Computed values

Compound & Space group & System & Functional & Remark & Result \\
\hline
Cu6SnWSe4S4 & Imm2 & +2.4% biaxial strain in the (010) plane & HSE06 & - & length of lattice vector a 8.048 Å; b lattice parameter 7.749 Å; c 11.41 Å; mass density 5.262 g/cm^3; average nearest-neighbour interatomic distance 2.354 Å; shortest W–neighbor distance in the first coordination shell 2.242 Å \\
Ru$_2$W$_3$CN$_4$ & P3m1 & - & r2SCAN & - & net magnetic moment μ 0.14 μB per atom \\
Rh$_2$CuAl & Fm-3m & - & r²SCAN-L & - & V/N 13.2 Å^3/atom \\
MoTiSe$_2$Te$_2$ & P2/m & - & MS0 & doubtful: it includes the strain energy of another functional's geometry & E$_{form}$ -0.52 eV atom⁻¹ \\